1. BaTaN2 (space group P4/nmm), (001) surface: PET-MAD, on structures that it relaxed and DFT didn't (remark: on (001), with the saddle 0.07 eV below the gas) NH₃ dissociation barrier starting from the gas-phase molecule, with energies and relaxed structures from a machine-learned interatomic potential 0.00 eV
2. GaZrTaO₆ (space group P321): DFT (r2SCAN) formation energy per atom -3.00 eV atom⁻¹
3. Pd₄Se (space group P4̄2₁c): DFT (r2SCAN) B0 149 GPa
4. (0001) Ti₇V₂Sn₂C₆N₂ surface (space group P3̄m1): DFT (r2SCAN) work function 4.87 eV
5. Ga₂SiTe (space group I4̄2d): the study of doping limits (r2SCAN, against HSE06's band edges) p-type doping limit relative to the valence band maximum 0.06 eV, n-type dopability limit below the conduction-band minimum (CBM) 0.49 eV
6. KNaF₂ (space group P6₃/mmc): r2SCAN+rVV10 G-modulus 25 GPa, tensile modulus 63 GPa
7. TlPb₂BiTe₄ (space group P4/mmm): r2SCAN+rVV10 net magnetic moment μ 0.00 μB per atom
8. Na₆Ca₄(O₂)(SO₄)₆ (space group P1): DFT (r2SCAN) B0 47 GPa